Computed values

Crystal; Space group; Case; Functional; Computed band gap Eg [eV]
TaPd2Cu; P4/mmm; on the lattice of TaAu2Cu; M06-SX; 0.0
AlGaZn2; C2/m, #12; -1.2% biaxial strain in the (001) plane; DFT (LDA); 0.0
C12H24N2S2; P-1, #2; at 1.5 GPa; DFT (LDA); 1.8
CNORb; R3m, #160; -; DFT-HSE06; 5.6